DFT results

With PET-OMat-S (machine-learned potential), we obtain for CsCl-type MnPd (under biaxial strain of -2.4% in the (001) plane) (remark: not the ground state) an energy difference ΔE with respect to the unstrained lattice of -1.298 meV/atom and an average in-plane stress (tensile positive) of 0.273 GPa.

Calculations on Sr2Pt4AgSb3 (P-4m2) (-3% uniaxial strain parallel to [001]) with GGA-PBEsol yield an energy difference ΔE with respect to the unstrained lattice of 3.313 meV/atom and an applied uniaxial stress (σ > 0 for tension) of -1.738 GPa.

Calculations on V2RuIrRh8 (C2/m) (+1.2% shear strain between [100] and [010]) with SevenNet-0 (machine-learned potential) yield an energy difference ΔE with respect to the unstrained lattice of 0.567 meV/atom and a τ of 1.079 GPa.

With MACE-MPA-0+D3(BJ) (machine-learned potential), we obtain for cubic K2TeBr6 (-2% uniaxial strain parallel to [001]) an energy difference ΔE with respect to the unstrained lattice of 0.517 meV/atom and an applied uniaxial stress (σ > 0 for tension) of -0.246 GPa.

Calculations on Ba2CaRuSe6 (I4/m) (+2.4% biaxial strain parallel to (001), zero out-of-plane strain) with SevenNet-0 (machine-learned potential) yield an energy difference ΔE with respect to the unstrained lattice of 11.11 meV/atom and an average in-plane stress (tensile positive) of 2.477 GPa.

Calculations on wolframite InTaO4 (+1% biaxial strain parallel to (001), zero out-of-plane strain) with PET-OMat-S (machine-learned potential) yield an energy difference ΔE with respect to the unstrained lattice of 2.836 meV/atom and an average in-plane stress (tensile positive) of 3.535 GPa.

With PET-OMAD-S (machine-learned potential), we obtain for SrHfO3 (Cmcm) (-1% uniaxial strain parallel to [100]) an energy difference ΔE with respect to the unstrained lattice of 0.495 meV/atom and an applied uniaxial stress (σ > 0 for tension) of -0.789 GPa.

With r²SCAN, we obtain for MgBi2O6 (P42/mnm) (+3% uniaxial strain parallel to [110]) an energy difference ΔE with respect to the unstrained lattice of 8.171 meV/atom and an applied uniaxial stress (σ > 0 for tension) of 7.049 GPa.

Calculations on PNO2F6 (C2/m) (under biaxial strain of +2% in the (001) plane) with BLYP+D3(BJ) yield an energy difference ΔE with respect to the unstrained lattice of 1.855 meV/atom and an average in-plane stress (tensile positive) of 1.169 GPa.

Calculations on AgAuGa2Se4 (I-4) (uniaxial ε_[100] = +2.25%, ε⊥ = 0) with SevenNet-l3i5 (machine-learned potential) yield an energy difference ΔE with respect to the unstrained lattice of 2.762 meV/atom and an applied uniaxial stress (σ > 0 for tension) of 1.519 GPa.

Calculations on CrMnPt6 (P4/mmm) (+2% biaxial strain parallel to (110), zero out-of-plane strain) with GGA-PBEsol (remark: doubtful) yield an energy difference ΔE with respect to the unstrained lattice of 19.74 meV/atom.

With PET-OMat-S (machine-learned potential), we obtain for LuSeO3F (P-1) (under biaxial strain of -0.5% in the (001) plane) (remark: doubtful) an energy difference ΔE with respect to the unstrained lattice of 0.297 meV/atom and an average in-plane stress (tensile positive) of -0.609 GPa.